DFT results

Compound & Space group & Case & Functional & Remark & Defect formation energy [eV] \\
\hline
Sc$_{3}$Si$_{5}$ & P1, triclinic & neutral Si vacancy (8-fold site), supercell size: 32 atoms, chemical potential limit: Si-rich & DFT (PBEsol) & - & 1.30 \\
FeSeS & P2$_{1}$3, cubic & neutral Se vacancy, 24-atom supercell, elemental reference states & HSE06 hybrid DFT & doubtful: it includes the strain energy of another functional's geometry & 2.11 \\
In$_{4}$GaAlN$_{6}$ & R3, rhombohedral & neutral In vacancy (site 2 of 2), 24-atom supercell, elemental reference states & HSE06 hybrid DFT & doubtful: it includes the strain energy of another functional's geometry & 6.03 \\
Ga$_{6}$AlP$_{3}$As$_{4}$ & Imm2, orthorhombic & neutral As antisite on the P site (site 3 of 3), 28-atom supercell, elemental reference states & HSE06 hybrid DFT & doubtful: it includes the strain energy of another functional's geometry & 0.12 \\
Ti2Mo2S7Te & P3m1 & neutral Mo-on-Ti antisite (6-fold site), 36-atom cell, from the pure elements & MACE-MPA-0 (machine-learned potential) & doubtful: it includes the strain energy of another functional's geometry & 0.57 \\
CsSrN$_{9}$ & C2/c, monoclinic & neutral N vacancy (site 3 of 5), 44-atom supercell, elemental reference states & DFT (PBEsol) & - & 0.65 \\
Sr$_{2}$AuZn$_{3}$ & Fmmm, orthorhombic & neutral Au vacancy, 36-atom supercell, elemental reference states & DFT (PBEsol) & - & 1.72 \\
GaAlP$_{2}$ & P2/m, monoclinic & neutral P antisite on the Ga site, 48-atom supercell, elemental reference states & r2SCAN meta-GGA & doubtful & 2.45 \\
FePt$_{6}$Cu & Fm$\bar{3}$m, cubic & neutral Fe antisite on the Cu site, 32-atom supercell, elemental reference states & r2SCAN meta-GGA & not the ground state & -0.88 \\
InGa$_{3}$Al$_{2}$As$_{6}$ & P1, triclinic & neutral As vacancy (site 6 of 6), 24-atom supercell, elemental reference states & HSE06 hybrid DFT & doubtful: it includes the strain energy of another functional's geometry & 3.97 \\
Cd$_{3}$AsCl$_{2}$Br & Pm, monoclinic & neutral Cl self-interstitial, 28-atom supercell, elemental reference states & r²SCAN+D4 & doubtful: it includes the strain energy of another functional's geometry & -0.85 \\
MgPd$_{4}$Sb & C2/m, monoclinic & neutral Pd antisite on the Mg site, 36-atom supercell, elemental reference states & BEEF-vdW & doubtful: it includes the strain energy of another functional's geometry & 1.02 \\
Ir$_{3}$Ni$_{7}$ & C2/m, monoclinic & neutral Ni vacancy (site 2 of 4), supercell size: 30 atoms, chemical potential limit: Ir-rich & MACE-MPA-0 (machine-learned potential) & - & 1.73 \\
Cs$_{2}$Zn$_{3}$S$_{4}$ & Ibam, orthorhombic & neutral S vacancy, 36-atom supercell, elemental reference states & DFT-LDA & doubtful: it includes the strain energy of another functional's geometry & 3.60 \\
La$_{3}$CdAlS$_{7}$ & P6$_{3}$, hexagonal & neutral Cd antisite on the La site, 24-atom supercell, elemental reference states & r²SCAN+SOC & doubtful: it includes the strain energy of another functional's geometry & 6.66 \\
orthorhombic perovskite KNbO$_{3}$ & - & neutral Nb antisite on the K site, 30-atom supercell, elemental reference states & r²SCAN+rVV10 & doubtful: this method may have relaxed the cell to another structure than the given one & 3.15 \\
Sc4Ga2CN & P-3m1 & neutral Sc vacancy (next to 3 C), 32-atom cell, from the pure elements & DFT (PBEsol) & - & 5.40 \\
SrPtAl2 & R-3m & neutral Sr vacancy, 32-atom cell, from the pure elements & r2SCAN meta-GGA & - & 1.93 \\
YC & C2/m, monoclinic & neutral Y vacancy (5-fold site), supercell size: 24 atoms, chemical potential limit: C-rich & vdW-DF3-opt2 & doubtful: it includes the strain energy of another functional's geometry & 3.07 \\
pyrope garnet Mg$_{3}$Al$_{2}$Si$_{3}$O$_{12}$ & - & neutral Al antisite on the Si site, 80-atom supercell, elemental reference states & optB86b-vdW & doubtful: it includes the strain energy of another functional's geometry & 2.44 \\
V$_{7}$Al & Cmmm, orthorhombic & neutral Al vacancy, supercell size: 32 atoms, chemical potential limit: Al-rich & DFT (PBEsol) & - & 3.20 \\
SnGe$_{7}$ & P$\bar{4}$m2, tetragonal & neutral Ge vacancy (site 3 of 4), supercell size: 32 atoms, chemical potential limit: Ge-rich & DFT-LDA & doubtful: it includes the strain energy of another functional's geometry & 2.67 \\
Y2Pd6B & Fm-3m & neutral Y vacancy, 36-atom cell, from the pure elements & r²SCAN+SOC & - & 2.83 \\
Hf$_{3}$ZrMn$_{2}$ & P4/mmm, tetragonal & neutral Mn antisite on the Hf site (14-fold site), 24-atom supercell, elemental reference states & SevenNet-l3i5 (machine-learned potential) & - & 0.37 \\
Ba$_{2}$Au$_{6}$Ge$_{3}$ & P31m, trigonal & neutral Au self-interstitial, 33-atom supercell, elemental reference states & TM & doubtful: it includes the strain energy of another functional's geometry & -0.79 \\
La$_{2}$YLuO$_{6}$ & R3, rhombohedral & neutral Y antisite on the La site (site 1 of 2), 30-atom supercell, elemental reference states & HSE06 hybrid DFT & doubtful: it includes the strain energy of another functional's geometry & -0.41 \\
CsNa$_{2}$P & Pmmn, orthorhombic & neutral interstitial H atom, 32-atom supercell, elemental reference states & DFT (PBEsol) & - & 0.27 \\
Ba$_{2}$AgZn$_{3}$In$_{4}$ & P$\bar{4}$m2, tetragonal & neutral Ba antisite on the In site (site 2 of 3), 30-atom supercell, elemental reference states & PET-MAD-S 1.6 (machine-learned potential) & - & 0.94 \\
HfCoPtIn & R3m, rhombohedral & neutral Hf antisite on the Co site, 32-atom supercell, elemental reference states & HSE06 hybrid DFT & doubtful: it includes the strain energy of another functional's geometry & 2.79 \\
Sr$_{6}$IrPt & P$\bar{3}$1c, trigonal & neutral Sr antisite on the Pt site, 32-atom supercell, elemental reference states & r2SCAN meta-GGA & - & 3.37 \\
Ba$_{2}$Pt$_{6}$GaGe & R$\bar{3}$m, rhombohedral & neutral Ge antisite on the Pt site, 30-atom supercell, elemental reference states & r2SCAN meta-GGA & - & 0.87 \\
WPt$_{14}$Pd & P4/mmm, tetragonal & neutral Pt vacancy (site 5 of 5), 32-atom supercell, elemental reference states & r²SCAN+SOC & doubtful: it includes the strain energy of another functional's geometry & 1.11 \\